Simulation summary

| crystal | theory | remark | distance to the closest S atom at the transition state for the easiest surface hop [Å] | h_TS of the easiest hop (zero at the clean surface's outermost atom) [Å] | QTAIM (Bader) charge at the saddle point of the lowest-barrier hop [e] | absolute value of the Hirshfeld-projected spin moment on the adatom, easiest-hop TS [μ_B] |
|---|---|---|---|---|---|---|
| isolated Sn adatom on single-layer MoS2 | r2SCAN+rVV10 | functionals disagree on its spin | 2.68 | 2.21 | 0.61 | 0.91 |